Simulation summary

At the PET-OMat-S (machine-learned potential) level, ZrTiTe6 [P-1] (remark: doubtful: it includes the strain energy of another functional's geometry) shows an energy of mixing from ZrTe3 and TiTe3 in the P21/m structure of 9.762 meV/atom.